First-principles data

HgMg4SSe4 (R3m, no. 160)
functional: HSE06
volume: 26 Å³/atom

GaAlSSe2 (Cc, no. 9), under biaxial strain of -1.5% in the (001) plane
functional: PBE0-1/3
volume: 24 Å³/atom

RuCd2 (P4/mmm, no. 123)
functional: MACE-MPA-0 (machine-learned potential)
lowest optical phonon at the zone centre (negative if imaginary): 73.37 cm⁻¹

B6AsN5 (P31m, no. 157)
functional: PET-OMAD-S (machine-learned potential)
longitudinal speed of sound in a polycrystal: 12.33 km/s
transverse speed of sound in a polycrystal: 7.917 km/s
elastic Debye temperature: 1352 K